SrLi2SiTe4 (space group I222) by DFT (PBEsol) → transverse speed of sound in a polycrystal 1.749 km/s, elastic Debye temperature 189.4 K
TaSeS (space group P2/m) by r2SCAN meta-GGA → density of states within about 0.4 eV of the Fermi level 0.445 states/eV per atom
LaHTeSe (space group Pm) by r2SCAN+D3(BJ) → calculated smallest direct gap 2.118 eV
TiVS2Te2 (space group P-6m2), cell parameters taken from TiMoS2Te2 by rVV10 → lowest optical phonon at the zone centre (negative if imaginary) 25.80 cm⁻¹
ordered Mg0.75Cd0.25O (space group Cmmm), under 5 GPa pressure by AM05 → volume 10 Å³/atom
Tl2AsPF8 (space group C2) by DFT (PBEsol) → volume 19 Å³/atom
La2CoNiO6 (space group R-3), sheared by +2.4% between the [11-20] and [1-100] axes by HSE06 hybrid DFT → net moment 0.3 μB/atom
Co3InAl2 (space group P4/mmm) by MACE-MPA-0 (machine-learned potential) → elastic constant C44 109.5 GPa, Poisson's ratio (Hill average) 0.273, longitudinal speed of sound in a polycrystal 6.035 km/s, transverse speed of sound in a polycrystal 3.372 km/s, elastic Debye temperature 477.8 K
wurtzite ZnS (space group P6_3mc), sheared by +2.25% between the [0001] and [11-20] axes by DD-r2SCANH → calculated band gap 3.9 eV; vs expt.: unstrained ZnS (2H, P63mc): band gap = 3.91 eV (2 K, gap at Gamma)
CdZn2Te3 (space group Cmc2_1) by r2SCAN meta-GGA → hole mass (harmonic mean over directions) 0.281 m_e
ordered BaSe0.25Te0.75 (space group Cmmm) by r2SCAN meta-GGA (remark: without LO-TO splitting) → top optical phonon 121 cm-1
TaZrCrRu (space group P4mm) by DFT (PBEsol) → calculated band gap 0.0 eV
In4Al3Sb7 (space group R3m) by HSE06 hybrid DFT → calculated smallest direct gap 0.922 eV
KLaSe2 (space group P6_3/mmc) by HSE06+BSE (remark: doubtful) → binding energy of the lowest direct exciton 0.509 eV, refractive index at 589 nm with excitons 2.599
Pb3Se2Te (space group P-3m1) by HSE06 hybrid DFT → calculated band gap 0.8 eV
LaLu3O6 (space group Pmn21), -1% biaxial strain in the (100) plane by DFT (PBEsol) → volume 13 Å³/atom
AuZn2Ga (space group P4/mmm) by r2SCAN meta-GGA → volume 16 Å³/atom
YSc3In2N6 (space group P3m1) by HSE06 hybrid DFT → calculated smallest direct gap 2.029 eV
ZrSiO4 (space group I4_1/amd), biaxially strained by -1% in the (110) plane by HSE06 hybrid DFT → calculated smallest direct gap 6.769 eV
InGa3P2As2 (space group R3m), +3.38% shear strain between [0001] and [1-100] by MACE-MPA-0 (machine-learned potential) (remark: without LO-TO splitting) → top optical phonon 342 cm-1
HfIn2Al (space group I-4m2) by r2SCAN+SOC → energy of formation -0.2 eV/atom
Rb4AuICl2 (space group P2/m) by HSE06 hybrid DFT → calculated band gap 3.8 eV
SrCaNb2B8 (space group Immm) by r2SCAN meta-GGA → density 5.105 g/cm³, mean distance to the nearest neighbour 2.074 Å, lattice constant a 3.122 Å, lattice constant b 5.408 Å, lattice constant c 15.41 Å, mean distance from the Sr site to its 18 nearest neighbours 2.933 Å
Cd3HgSb4As4 (space group R3m), under biaxial strain of +4.5% in the (0001) plane, other dimensions fixed by HSE06 hybrid DFT (remark: doubtful) → energy relative to the unstrained cell 21.41 meV/atom